Formula  Case  Functional  Remark  Impurity segregation energy with respect to a substitutional lattice site in bulk RuAl (negative if bound) [eV]
Sn substituting for Ru at the Σ3 (112)[1-10] symmetric tilt grain boundary in CsCl-type RuAl  substituting on the most compressed Ru site, one solute atom per 0.87 nm²  r²SCAN  not checked against measurements; the host has moments that may be an artifact  0.43